crystal, symmetry, functional, nearest neighbours (Cr–Ge) [Å], nearest neighbours (V–Cr) [Å], nearest neighbours (V–Mn) [Å]
MnCrVGe, "F-43m, cubic", r²SCAN, 2.52, 2.52, 2.52